DFT results

formula & symmetry & method & remark & highest optical phonon frequency at Γ [cm-1] \\
\hline
Ba$_{3}$P & No. 193 & MACE-MPA-0 (machine-learned potential) & without LO-TO splitting & 234 \\